Calculated properties

At the PBE+D3(BJ) level, a neutral Se vacancy defect (Vac$_{\mathrm{Se}}$) (site 2 of 2) in niobium diselenide (P6$_3$/mmc) (niobium-rich, 36 atoms/cell) shows an energy of formation of 1.54 eV.
At the DFT-PBEsol level, a neutral Al vacancy (next to 8 Al, 3 Nb and 1 Ti) in TiNbAl6 (C2/m) (24-atom cell) shows an average outward relaxation of the first-neighbor shell around the defect of -0.046 Å and a maximum atomic displacement in the host lattice of 0.158 Å.